Simulation summary

According to WC, InGaAl4P6 [Cm] (remark: doubtful: it includes the strain energy of another functional's geometry) has a mixing energy relative to GaAl<sub>2</sub>P<sub>3</sub> and InAl<sub>2</sub>P<sub>3</sub> in the Imm2 structure of 2.825 meV atom⁻¹.